Simulation summary

crystal & case & functional & remark & result \\
\hline
gaseous BMe2(NH3) & name: amminedimethylboron & CCSD(T)//ωB97X-D3(BJ) & not checked against measurements; the ion is at best metastable & VDE (fragmented anion, loosely held together) 0.66 eV \\
bare W(110) surface & reaction HfCp(NMe2)3 → Hf(C5H5)(NMe2)2* + NMe2* (HfCp(NMe2)3 = (cyclopentadienyl)tris(dimethylamido)hafnium) at a full inhibitor layer of butylamine (bound by BuNH2 → C4H10N* + ½ H2; 6.1 per nm²), less one molecule per cell,, 1.48 nm² surface unit cell, gas-phase pressure of 10 Pa & transition-state theory on r2SCAN+rVV10 & not checked against measurements; from a constrained structure, not a true saddle; the final products' energy is unknown; with estimated vibrations & log10 of the net rate per site in s⁻¹ at 150 °C, for this reaction in the absence of competing ones -88.7; log10 of the net rate per site in s⁻¹ at 250 °C, for this reaction in the absence of competing ones -73.1; log10 of the net rate per site in s⁻¹ at 350 °C, for this reaction in the absence of competing ones -62.5 \\